Compound & System & Method & Remark & Total infrared stretching intensity before the reaction step, polarised perpendicular to the surface [km/mol] \\
\hline
Si(100)-(2×1) with 0.5 ML NH2 and 0.5 ML H (one of each on every dimer, NH2 all on one side of the row) & cell's unreacted Si-H bonds (2, held in place) around the step N-H* + MoO2Cl2 → N-MoO2Cl* + HCl, 1.2 nm² supercell & PBEsol Born charges & not checked against measurements; rough, from few k-points & 33 \\
α-cristobalite SiO2(101) with a single-silanol density of 4.9 nm⁻² & cell's unreacted O-H bonds (3, held in place) around the step O-H* + SiPh(OMe)3 → O-SiPh(OMe)2* + MeOH, 1.6 nm² supercell & PBEsol Born charges & not checked against measurements; rough, from few k-points & 22 \\